{"compound": "W3MoS5Te3", "space_group": "P3m1", "system": "Sb substituting for W (site 1 of 3), 1 in 9", "method": "LDA", "remark": "doubtful: it includes the strain energy of another functional's geometry", "energy of substitution [eV]": 4.21}